amorphous SiO<sub>2</sub> with a surface F density of 4.1 nm⁻², reaction Ru(PhEt)(Et-chd) → Ru(PhEt)* + Et-chd (Ru(PhEt)(Et-chd) = (1-ethyl-1,4-cyclohexadiene)(ethylbenzene)ruthenium), 1.45 nm² cell by r2SCAN+rVV10 (remark: not checked against measurements; a structure isn't fully relaxed; one patch of a glass that a learned potential made; the slab has a lower form) → energy of the separated products relative to the separated reactants 2.90 eV
(-111) facet of monoclinic HfO<sub>2</sub> bearing 2.3 terminal and 2.3 bridging hydroxyl (OH) groups per square nanometer, reaction O-[C3H9Si]* + MoO2Cl2 → O-MoO2Cl* + [C3H9Si]Cl at a full inhibitor layer of (dimethylamino)trimethylsilane (bound by SiMe3(NMe2) + H* → SiC3H9* + C2H7N; 3.1 per nm²), 1.31 nm² cell by ωB97M-V//r2SCAN+rVV10 (remark: not checked against measurements) → final-state energy with products adsorbed, relative to reactants at infinite separation -1.23 eV, energy of the separated products relative to the separated reactants -0.89 eV
clean TiN(100) surface, reaction Mo(CO)6 → Mo(CO)5* + CO* at a full inhibitor layer of acetylacetone (enol) (bound by Hacac → C5H7O2* + ½ H2; 3.4 per nm²), less one molecule per cell,, 1.78 nm² cell by rev-vdW-DF2//r2SCAN+rVV10 (remark: not checked against measurements) → final-state energy with products adsorbed, relative to reactants at infinite separation 0.21 eV
bare Cu(111), reaction [C8H20NSi]* + Ru(EtCp)2 → EtCp* + [C8H20NSi]Ru(EtCp)* (Ru(EtCp)2 = bis(ethylcyclopentadienyl)ruthenium) at a full inhibitor layer of butyl(dimethylamino)dimethylsilane (bound by SiMe2(nBu)(NMe2) → SiC8H20N* + ½ H2; 1.3 per nm²), 1.48 nm² cell by optB88-vdW//r2SCAN+rVV10 (remark: not checked against measurements) → final-state energy with products adsorbed, relative to reactants at infinite separation 1.51 eV
clean (110) facet of W, reaction AlCl3 → AlCl2* + Cl* at a full inhibitor layer of butanethiol (bound by BuSH → C4H9S* + ½ H2; 6.1 per nm²), less one molecule per cell,, 1.48 nm² cell by r2SCAN+rVV10 (remark: not checked against measurements; the inhibitors move aside, over an unknown barrier; the reference layer relaxed to a lower form) → final-state energy with products adsorbed, relative to reactants at infinite separation -1.85 eV
bare Ru(0001), reaction Ru(acac)3 → Ru(acac)2* + acac* (Ru(acac)3 = tris(acetylacetonato)ruthenium) at a full inhibitor layer of bis(dimethylamino)dimethylsilane (bound by SiMe2(NMe2)2 → SiC6H17N2* + ½ H2; 1.9 per nm²), less one molecule per cell,, 1.57 nm² cell by rev-vdW-DF2//r2SCAN+rVV10 (remark: not checked against measurements) → final-state energy with products adsorbed, relative to reactants at infinite separation -0.97 eV